DFT results

Within ωB97M-V//ωB97X-D3(BJ), gaseous IrOCl3 (name: trichlorooxoiridium) (remark: not checked against measurements) is found to have a vertical ionization energy of 10.24 eV, an adiabatic ionization energy of 10.12 eV and a vertical electron affinity of 3.05 eV.
Within r²SCAN+rVV10, an unsupported 8-cation-layer Hf₀.₅Zr₀.₅O₂ (-101) slab cleaved from the monoclinic P21/c phase (layered Hf/Zr ordering, 3 adsorbed H₂O per face, 35 Å² surface cell) (remark: not checked against measurements) is found to have a mean bond length in cation layer 1 (counted from the surface, mean of both faces) of 2.132 Å, a mean bond length in cation layer 2 (counted from the surface, mean of both faces) of 2.126 Å, a mean bond length in cation layer 3 (counted from the surface, mean of both faces) of 2.130 Å and a mean bond length in cation layer 4 (counted from the surface, mean of both faces) of 2.131 Å.
Within RPBE + transition-state theory with a kT/h prefactor, a normal As–As bond in the vicinity of the In₀.₅Ga₀.₅As(001)/Al₂O₃ interface (In₀.₅Ga₀.₅As with As termination) (1.2 Å into the In0.5Ga0.5As from interface 1, the upper As-terminated (001) face of In0.5Ga0.5As against Al2O3, total charge 0, reaction: among the atoms of As-As + H2O, a step that breaks As-Al and O-H and forms As-H) (remark: one path at one site in one model; a more direct path may be much lower; not checked against measurements) is found to have a log10 of the zero-point-corrected forward rate per second (at 125 °C) of 9.4, a log10 of the zero-point-corrected forward rate per second (at 400 °C) of 11.0, a log10 of the zero-point-corrected reverse rate per second (at 125 °C) of 1.4 and a log10 of the zero-point-corrected reverse rate per second (at 400 °C) of 6.4.
gaseous Ru(dmbd)(CO)3⁺ (doublet, cation of: tricarbonyl(2,3-dimethylbutadiene)ruthenium) was studied in ωB97X-D3(BJ), where its highest Hirshfeld spin population on one carbonyl ligand equals 0.07.